Simulation summary

Crystal; Symmetry; System; Theory; Remark; Result
GeSb2Se2Te2; -; freestanding sheet, ΔL/L_0 = +2% along the in-plane direction orthogonal to a shortest lattice vector, other dimensions clamped; HSE06@PBE; doubtful; ionization potential (IP) 4.75 eV
BaTiO3; Pm-3m; on the lattice of PbTiO3; LDA; -; "mean NN distance 2.102 Å; average distance from the Ba site to its 12 nearest neighbors 2.745 Å"